Computed values

Compound, System, Theory, r_Ga–Cl (bond formed during the reaction) [Å], Mayer bond order of the Ga–Cl bond formed in the reaction
the product complex of the gas-phase ligand exchange SiHCl3 + Ga(CH3)3 → SiHCl2CH3 + Ga(CH3)2Cl, singlet, ωB97X-D3(BJ), 2.20, 0.92